First-principles data

* CrB-type BNi(001) surface, 4.5 Å film: PBE E_vac − E_F 5.2 eV
* h-Al2Ti(010) surface, 18.1 Å film: WC E_vac − E_F 4.3 eV
* CrTaO4 (space group Cmmm), (100) surface, 9.8 Å film: PBE E_vac − E_F 5.0 eV
* Au4Cu (space group R-3m), (10-11) surface, 10.1 Å film: PBEsol E_vac − E_F 5.1 eV
* tantalum germanide TaGe2 (space group P6_222), (0001) slab, 6.7 Å film: PBEsol E_vac − E_F 4.4 eV
* RhCo2, (001) film, about 12 Å thick ({110} on the underlying cubic axes), with Fe for the outermost Co: PBEsol E_vac − E_F 4.0 eV
* hafnium telluride HfTe2 (space group P-3m1), atomically thin sheet, 1 layer: LDA E_vac − E_F 4.9 eV
* rock-salt TiN (space group Fm-3m), (001) surface, 6.3 Å film: LDA E_vac − E_F 3.2 eV [experiment: TiN (Fm-3m): work function = 3.74 eV]